First-principles data

[r2SCAN meta-GGA] GaSb (F-43m), under a constant hydrostatic tension of 2 GPa, in tension along [100], other stresses relaxed, stress and strain counted from the hydrostatic state: minimum Ga–Sb distance at maximum stress among atoms that are neighbors in the unstrained crystal = 2.92 Å, d_max(Ga–Sb) at peak stress over pairs that are neighbors at zero strain = 2.92 Å